First-principles data

t-HfO2 (101) slab in vacuum (P42/nmc, 6 cation layers), indexed on a 3.6 × 3.6 × 5.2 Å cell, bare, doped with 1 Zr for Hf per 45 Å² cell, dopants in the second cation layer
functional: r2SCAN on r2SCAN+rVV10 geometries
remark: not checked against measurements; the doped film is only metastable
solution energy (taking up monoclinic ZrO2 and giving off monoclinic HfO2): -0.050 eV per Zr
vacuum-level offset of the doped film minus that of the undoped film (dopant-side face relative to the opposite face): 0.00 eV